Task: estimate the r2SCAN+rVV10 result for the (110) facet of copper(I) tetracyanoborate (P-43m).
Answer: ionization potential 7.26 eV

Q: What does DFT-LDA give for interstitial N in Pd16B3 (C2/c)?
A: The Eb of one added N atom is -1.49 eV, the relaxation volume of one N interstitial is 10.7 Å³ and the net cell magnetic moment change ΔM for one added N atom is 0.00 μ_B.

Task: estimate the the study of doping limits (r2SCAN, against HSE06's band edges) result for Zn2Si2AsP3 (C2).
Answer: p-type pinning level E_pin − E_VBM -0.09 eV and upper limit of the Fermi level under n-type doping, measured down from the CBM 0.128 eV

Task: estimate the r2SCAN+rVV10 result for GdO(NO3) (Cmme).
Answer: mean atomic volume 13.1 Å^3/atom